Calculated properties

According to DFT (r2SCAN), Co2IrV (P4/mmm) has an interband imaginary permittivity ε″ at 0.5 eV of 70, an interband imaginary permittivity ε″ at 0.75 eV of 69, an interband imaginary permittivity ε″ at 1 eV of 44, an interband imaginary permittivity ε″ at 1.25 eV of 46, an interband imaginary permittivity ε″ at 1.5 eV of 52 and an interband imaginary permittivity ε″ at 2 eV of 50.
According to DFT (r2SCAN), BGeNi4 (C2/c) has an interband imaginary permittivity ε″ at 3 eV of 9.9 and an interband imaginary permittivity ε″ at 5 eV of 8.4.
At the DFT (r2SCAN) level, Ba3In2Zn9 (Immm) shows an interband imaginary permittivity ε″ at 0.5 eV of 100, an interband imaginary permittivity ε″ at 0.75 eV of 67, an interband imaginary permittivity ε″ at 1 eV of 40, an interband imaginary permittivity ε″ at 1.25 eV of 34, an interband imaginary permittivity ε″ at 1.5 eV of 24 and an interband imaginary permittivity ε″ at 2 eV of 23.
At the DFT (r2SCAN) level, AlPd5Sc2 (Pbam) shows an interband imaginary permittivity ε″ at 0.5 eV of 51, an interband imaginary permittivity ε″ at 0.75 eV of 24, an interband imaginary permittivity ε″ at 1 eV of 27, an interband imaginary permittivity ε″ at 1.25 eV of 32, an interband imaginary permittivity ε″ at 1.5 eV of 25 and an interband imaginary permittivity ε″ at 2 eV of 25.
According to r2SCAN+rVV10, BaTe8Zr4 (R-3m) has an interband imaginary permittivity ε″ at 3 eV of 3.9 and an interband imaginary permittivity ε″ at 5 eV of 9.8.
According to DFT (r2SCAN), AgGa2SnSr (Imm2) has an interband imaginary permittivity ε″ at 0.5 eV of 46, an interband imaginary permittivity ε″ at 0.75 eV of 28, an interband imaginary permittivity ε″ at 1 eV of 24, an interband imaginary permittivity ε″ at 1.25 eV of 22, an interband imaginary permittivity ε″ at 1.5 eV of 23 and an interband imaginary permittivity ε″ at 2 eV of 26.
At the DFT (r2SCAN) level, PdSc2Sn (P21/m) shows an interband imaginary permittivity ε″ at 3 eV of 10 and an interband imaginary permittivity ε″ at 5 eV of 9.8.
At the DFT (r2SCAN) level, Cu2PdY2 (C2/m) shows an interband imaginary permittivity ε″ at 0.5 eV of 72, an interband imaginary permittivity ε″ at 0.75 eV of 50, an interband imaginary permittivity ε″ at 1 eV of 40, an interband imaginary permittivity ε″ at 1.25 eV of 28, an interband imaginary permittivity ε″ at 1.5 eV of 22 and an interband imaginary permittivity ε″ at 2 eV of 13.
At the r2SCAN+rVV10 level, AsSe5Y5 (C2/m) shows an interband imaginary permittivity ε″ at 3 eV of 2.5 and an interband imaginary permittivity ε″ at 5 eV of 7.7.
At the DFT (r2SCAN) level, FePdP6 (C2/m) shows an interband imaginary permittivity ε″ at 3 eV of 19 and an interband imaginary permittivity ε″ at 5 eV of 14.
According to DFT (r2SCAN), AgRu3Y4 (P4/mmm) has an interband imaginary permittivity ε″ at 3 eV of 11 and an interband imaginary permittivity ε″ at 5 eV of 8.7.
According to DFT (r2SCAN), Ba3O9Ru2Yb (P63/mmc) has an interband imaginary permittivity ε″ at 0.5 eV of 2.3, an interband imaginary permittivity ε″ at 0.75 eV of 1.1, an interband imaginary permittivity ε″ at 1 eV of 3.4, an interband imaginary permittivity ε″ at 1.25 eV of 2.1, an interband imaginary permittivity ε″ at 1.5 eV of 5.9 and an interband imaginary permittivity ε″ at 2 eV of 1.8.
At the DFT (r2SCAN) level, Ga3Ta5 (I4/mcm) shows an interband imaginary permittivity ε″ at 0.5 eV of 77, an interband imaginary permittivity ε″ at 0.75 eV of 42, an interband imaginary permittivity ε″ at 1 eV of 29, an interband imaginary permittivity ε″ at 1.25 eV of 25, an interband imaginary permittivity ε″ at 1.5 eV of 25 and an interband imaginary permittivity ε″ at 2 eV of 20.
According to DFT (r2SCAN), Ca3PtZn3 (C2/m) has an interband imaginary permittivity ε″ at 3 eV of 5.8 and an interband imaginary permittivity ε″ at 5 eV of 3.6.
At the DFT (r2SCAN) level, GaGeIrRu (F-43m) shows an interband imaginary permittivity ε″ at 3 eV of 16 and an interband imaginary permittivity ε″ at 5 eV of 8.7.
According to DFT (r2SCAN), BaPd6Si4 (P-6m2) has an interband imaginary permittivity ε″ at 3 eV of 12 and an interband imaginary permittivity ε″ at 5 eV of 7.0.
According to DFT (r2SCAN), PdTi2Zn (I4/mmm) has an interband imaginary permittivity ε″ at 0.5 eV of 67, an interband imaginary permittivity ε″ at 0.75 eV of 46, an interband imaginary permittivity ε″ at 1 eV of 24, an interband imaginary permittivity ε″ at 1.25 eV of 20, an interband imaginary permittivity ε″ at 1.5 eV of 17 and an interband imaginary permittivity ε″ at 2 eV of 14.
According to DFT (r2SCAN), MgRhPdSb (F-43m) has an interband imaginary permittivity ε″ at 3 eV of 15 and an interband imaginary permittivity ε″ at 5 eV of 5.3.
At the DFT (r2SCAN) level, Co5Ni3 (I-4m2) shows an interband imaginary permittivity ε″ at 3 eV of 17 and an interband imaginary permittivity ε″ at 5 eV of 4.0.
According to DFT (r2SCAN), K2Au3 (Immm) has an interband imaginary permittivity ε″ at 3 eV of 3.3 and an interband imaginary permittivity ε″ at 5 eV of 3.2.
According to DFT (r2SCAN), Au2GeTe (R-3m) has an interband imaginary permittivity ε″ at 0.5 eV of 95, an interband imaginary permittivity ε″ at 0.75 eV of 57, an interband imaginary permittivity ε″ at 1 eV of 42, an interband imaginary permittivity ε″ at 1.25 eV of 39, an interband imaginary permittivity ε″ at 1.5 eV of 31 and an interband imaginary permittivity ε″ at 2 eV of 17.
According to DFT (r2SCAN), Ga6Ir5Rh (Cmmm) has an interband imaginary permittivity ε″ at 0.5 eV of 24, an interband imaginary permittivity ε″ at 0.75 eV of 25, an interband imaginary permittivity ε″ at 1 eV of 27, an interband imaginary permittivity ε″ at 1.25 eV of 21, an interband imaginary permittivity ε″ at 1.5 eV of 20 and an interband imaginary permittivity ε″ at 2 eV of 16.
According to DFT (r2SCAN), In2Mg8Pd (Immm) has an interband imaginary permittivity ε″ at 3 eV of 8.2 and an interband imaginary permittivity ε″ at 5 eV of 2.1.
At the DFT (r2SCAN) level, IrNbTa2 (Ama2) shows an interband imaginary permittivity ε″ at 0.5 eV of 84, an interband imaginary permittivity ε″ at 0.75 eV of 65, an interband imaginary permittivity ε″ at 1 eV of 58, an interband imaginary permittivity ε″ at 1.25 eV of 39, an interband imaginary permittivity ε″ at 1.5 eV of 41 and an interband imaginary permittivity ε″ at 2 eV of 38.
At the DFT (r2SCAN) level, GeHf2Ni9 (P4/mmm) shows an interband imaginary permittivity ε″ at 3 eV of 17 and an interband imaginary permittivity ε″ at 5 eV of 9.4.
At the DFT (r2SCAN) level, Y2Ni4AuAs3 (P-4m2) shows an interband imaginary permittivity ε″ at 3 eV of 11 and an interband imaginary permittivity ε″ at 5 eV of 8.2.
At the DFT (r2SCAN) level, Ga3Sr2 (Fdd2) shows an interband imaginary permittivity ε″ at 0.5 eV of 53, an interband imaginary permittivity ε″ at 0.75 eV of 34, an interband imaginary permittivity ε″ at 1 eV of 35, an interband imaginary permittivity ε″ at 1.25 eV of 32, an interband imaginary permittivity ε″ at 1.5 eV of 29 and an interband imaginary permittivity ε″ at 2 eV of 19.
At the DFT (r2SCAN) level, Sc3PbC (Pm-3m) shows an interband imaginary permittivity ε″ at 0.5 eV of 0.00, an interband imaginary permittivity ε″ at 0.75 eV of 0.66, an interband imaginary permittivity ε″ at 1 eV of 6.5, an interband imaginary permittivity ε″ at 1.25 eV of 15, an interband imaginary permittivity ε″ at 1.5 eV of 21 and an interband imaginary permittivity ε″ at 2 eV of 19.
According to r2SCAN+rVV10, Cs2ScTe3 (Cmcm) has an interband imaginary permittivity ε″ at 3 eV of 3.6 and an interband imaginary permittivity ε″ at 5 eV of 4.6.
At the DFT (r2SCAN) level, As6HfY5 (C2/m) shows an interband imaginary permittivity ε″ at 0.5 eV of 2.7, an interband imaginary permittivity ε″ at 0.75 eV of 0.80, an interband imaginary permittivity ε″ at 1 eV of 1.3, an interband imaginary permittivity ε″ at 1.25 eV of 4.8, an interband imaginary permittivity ε″ at 1.5 eV of 6.9 and an interband imaginary permittivity ε″ at 2 eV of 9.9.
At the DFT (r2SCAN) level, P2SbTi5 (I4/mcm) shows an interband imaginary permittivity ε″ at 3 eV of 11 and an interband imaginary permittivity ε″ at 5 eV of 11.
At the DFT (r2SCAN) level, MgNScZr2 (P4/mmm) shows an interband imaginary permittivity ε″ at 3 eV of 12 and an interband imaginary permittivity ε″ at 5 eV of 5.9.